Computed values

Within PET-OMat-S (machine-learned potential), rhombohedral Nb₅C₂N₃ (R3̄m, rhombohedral) is found to have a volume per atom of 11.3 Å^3/atom.
Within rev-vdW-DF2, WReS4 (P-6m2) is found to have a lattice parameter along the a axis of 3.182 angstrom, a lattice constant c of 12.21 angstrom, a density of 7.730 g cm⁻³ and a mean distance to the closest neighbouring atom of 2.411 angstrom.